First-principles data

Within PBE, In₂Cu₂Se₃S in #5 (+1.6% axial strain in the [010] direction) is found to have an a-axis lattice constant of 12.92 Å, a unit-cell parameter b of 5.877 Å, a length of lattice vector c of 5.754 Å, a density ρ of 5.308 g/cm^3, an average nearest-neighbor distance ⟨dNN⟩ of 2.419 Å and a smallest first-neighbour distance of copper of 2.292 Å.